crystal  space group  functional  calculated electronic band gap [eV]
Rb2LaPuO6  Fm-3m  HSE06 hybrid DFT  3.26
ZrRaN₂  P4/nmm  HSE06 hybrid DFT  1.90